[PET-OMat-S (machine-learned potential)] Cu2AuGaSe4 (space group I-42m, #121), -2% biaxial strain in the (100) plane: total energy per atom referenced to zero strain = 1.922 meV/atom, average in-plane stress (σ_xx + σ_yy)/2 (tensile > 0) = -0.692 GPa
[PET-OMAD-S (machine-learned potential)] A15 V3Co, -3% uniaxial strain along [001], other dimensions held: total energy per atom referenced to zero strain = 13.27 meV/atom, axial stress under uniaxial loading (tensile positive) = -12.23 GPa
[GGA-PBEsol] Ba2LaNbO6 (space group C2/m, #12), +3% shear strain between [010] and [100]: total energy per atom referenced to zero strain = 1.279 meV/atom, shearing stress (τ) = 0.903 GPa
[rev-vdW-DF2] Sb4S3Se2Te (space group P3m1, #156), -0.75% uniaxial strain along [1-100]: total energy per atom referenced to zero strain = 0.323 meV/atom, axial stress under uniaxial loading (tensile positive) = -0.494 GPa